[vdW-DF-cx] Zr2Si in I4/mcm, cadmium replacing silicon (Cd_Si), 25% Cd doping: electronic density of states near the Fermi level (within about 0.4 eV) = 0.788 states/eV per atom
[HSE] ScInSe2 in R-3m: a-axis lattice constant = 3.924 angstrom, unit cell dimension c = 23.06 angstrom, crystallographic density D_x = 5.146 g/cm3, mean nearest-neighbour (NN) spacing = 2.856 angstrom, smallest interatomic separation = 2.725 angstrom
[mTASK] CaPt2GeSi in P4/nmm, neutral Pt-on-Si antisite, 30-atom cell: electronic density of states near the Fermi level (within about 0.4 eV) = 0.401 states/eV per atom
[r2SCAN+rVV10] Ag2SiO3 in Pmmn (remark: doubtful: it includes the strain energy of another functional's geometry): formation energy from the elements = -1.51 eV/atom
[GGA-PBEsol] FeCo2PdN in P2/m, sulfur replacing nitrogen (S_N), site fraction 1/6: electronic density of states near the Fermi level (within about 0.4 eV) = 0.979 states/eV per atom, degree of spin polarisation around E_F = -54.75 %, net spin magnetic moment per cell = 34.71 Bohr magnetons, largest single-site spin moment (m_max) = 2.488 Bohr magnetons
[BEEF-vdW] Fe6Ga2Al in C2/m, neutral antisite aluminum on the gallium sublattice (Al_Ga), relative to the pure elements, supercell of 27 atoms (remark: doubtful: it includes the strain energy of another functional's geometry): formation energy = -0.35 eV
[GGA-PBEsol] Mn2TiS4(010) surface in Cm, 4.8 Å slab: WF = 5.29 eV
[r2SCAN+D3(BJ)-ATM] NaBC(11-20) surface in P63/mmc, 5.6 Å slab: specific surface energy = 1.67 J m⁻²
[PET-MAD-S 1.6 (machine-learned potential)] AuBiAs in P213: lowest optical phonon frequency at Γ (imaginary shown as negative) = 39.39 cm-1
[GGA-PBEsol] RuGaO4, (001) film, about 8 Å thick ({101} on the underlying tetragonal axes), with Se for the outermost O: electronic density of states near the Fermi level (within about 0.2 eV) = 0.448 states/eV per atom
[MACE-MPA-0 (machine-learned potential)] YNiAl3 in Pnma, (010) surface, 6.0 Å film: specific surface energy = 1.35 J m⁻²
[MACE-MPA-0 (machine-learned potential)] Zr2Co in I4/mcm: shear modulus (VRH average) = 23.59 GPa, Young's modulus (Voigt–Reuss–Hill average) = 66.44 GPa, second-order elastic constant C11 = 159.0 GPa, second-order elastic constant C12 = 125.3 GPa, second-order elastic constant C13 = 89.07 GPa, second-order elastic constant C33 = 164.0 GPa
[r²SCAN] InAlAsSb in Pm, phosphorus replacing antimony (P_Sb) (next to 1 Al and 3 In), site fraction 1/6: ΔE_sub = -0.60 eV
[r2SCAN+SOC] ordered Cs0.2K0.8H in C2/m: hole effective mass m_h* harmonically averaged over directions = 1.671 m₀
[vdW-DF-cx] In5GaP3As3 in Pm: calculated energy separation between the highest filled and lowest empty states = 0.017 eV
[r²SCAN] Zr4C2SbAs in P-6m2, neutral interstitial oxygen (O_i), simulation box of 32 atoms: electronic density of states near the Fermi level (within about 0.4 eV) = 0.388 states/eV per atom
[GGA-PBEsol] CrPd12Sn3 in P4/mmm, indium replacing tin (In_Sn) (site 1 of 2), site fraction 1/6: ΔE_sub = 0.26 eV
[r²SCAN] InGa3P4 in P-4m2: calculated max. energy gap near E_F = 1.731 eV, calculated energy separation between the highest filled and lowest empty states = 1.731 eV
[GFN1-xTB (tight binding)] ordered Ge0.25Si0.75 in Cmme: calculated band gap E_g = 0.00 eV
[r²SCAN] LaNi3Zn2 in P6/mmm, neutral antisite zinc on the lanthanum sublattice (Zn_La), relative to the pure elements, supercell of 36 atoms: formation energy = 0.95 eV
[PET-OMat-S (machine-learned potential)] Zr3TaW8 in P3m1: formation energy from the elements = -0.07 eV/atom
[HSE] TiNb7(100) surface in I4/mmm, 9.2 Å slab: electronic density of states near the Fermi level (within about 0.2 eV) = 1.101 states/eV per atom
[GGA-PBEsol] Mn2ZnC(10-10) surface in P63/mmc, 7.3 Å slab: WF = 4.01 eV
[TASK] PtPd3(11-20) surface in P-6m2, 8.2 Å slab (remark: doubtful): electronic density of states near the Fermi level (within about 0.2 eV) = 1.971 states/eV per atom
[HSE] CaY2O2(100) surface in I4/mmm, 9.7 Å slab: WF = 2.50 eV
[r²SCAN] Ti5W3C4 in R3m, vanadium replacing tungsten (site 3 of 3), site fraction 1/12: ΔE_sub = -0.54 eV
[r2SCAN+D3(BJ)] CuRuBr6 in C2/m, ultrathin sheet, 1L nanosheet (remark: doubtful): total magnetic moment per atom = 0.38 Bohr magnetons per atom
[r²SCAN] Nb4AlC3 in P63/mmc, molybdenum replacing niobium (Mo_Nb) (3-fold site), 4.17% Mo doping: a-axis lattice constant = 3.142 angstrom, unit cell dimension c = 24.19 angstrom, ⟨d⟩ from the doped site to its 3 NNs = 2.117 angstrom, change in cell volume per atom = -0.377 %
[LDA] W2MoSe2Te4 in P-6m2, neutral antisite tungsten on the tellurium sublattice (W_Te) (site 2 of 2), simulation box of 36 atoms (remark: doubtful): net spin magnetic moment per cell = 0.001 Bohr magnetons, largest single-site spin moment (m_max) = 0.000 Bohr magnetons
[vdW-DF3-opt2] MgIn2SiN4 in I-42m: calculated band gap E_g = 1.24 eV
[rVV10] H2HgNCl in Pmma, neutral N interstitial, 40-atom cell: calculated max. energy gap near E_F = 1.278 eV, calculated energy separation between the highest filled and lowest empty states = 0.923 eV
[LDA] CaZrIr2 in P4/mmm, (110) surface, 6.8 Å film: WF = 3.55 eV